Simulation summary

We ran r2SCAN+rVV10 on PuBr4 (space group C2/c) and found that its electron effective mass at 20° from the c axis is 8.8 m₀, its electron m* (∥ b) is 14 m₀ and its electron m* at 10° relative to [10−1] is 31 m₀.

When Mn2ZrSe4 (space group P4122) is calculated with r²SCAN, the electron mass m* in the basal (ab) plane is 0.42 m₀ and the electron m* (∥ c) is 0.37 m₀.

When AgNbO3 (space group R3c) is calculated with r²SCAN, the electron mass m* in the basal (ab) plane is 1.6 m₀ and the electron m* (∥ c) is 0.97 m₀.

When CaYAgSe3 (space group C2/m) is calculated with r²SCAN, the electron m* (∥ c) is 0.32 m₀, the electron m* (∥ b) is 0.33 m₀ and the conduction-band effective mass along the bc-plane normal is 1.1 m₀.